DFT results

AM05 predicts that A15 W3Si (space group Pm-3n, no. 223) has a formation enthalpy of -0.16 eV per atom.
DFT (PBEsol) gives orthorhombic Y2ScGaN4 (space group Pmmm, no. 47) a formation enthalpy of -1.30 eV per atom.
DFT (PBEsol) predicts that monoclinic Rb2KPdCl5F (space group Cm, no. 8) has a formation enthalpy of -1.54 eV per atom.
hybrid DFT (HSE06) predicts that CuAuSn (space group R-3m) has a formation enthalpy of -0.01 eV per atom.
DFT-LDA predicts that tetragonal Al7As5Sb2 (space group I-4m2, no. 119) (remark: doubtful: it includes the strain energy of another functional's geometry) has a formation enthalpy of -0.37 eV per atom.
DFT (PBEsol) gives tetragonal Ga3Al2N5 (space group I-4m2, no. 119) a formation enthalpy of -0.93 eV per atom.
PET-MAD-S 1.6 (machine-learned potential) predicts that monoclinic CdBe3S2Te2 (space group Pm, no. 6) has a formation enthalpy of -0.71 eV per atom.
DFT (r2SCAN) gives trigonal Li2AgIrCl6 (space group P-3m1, no. 164) a formation enthalpy of -1.12 eV per atom.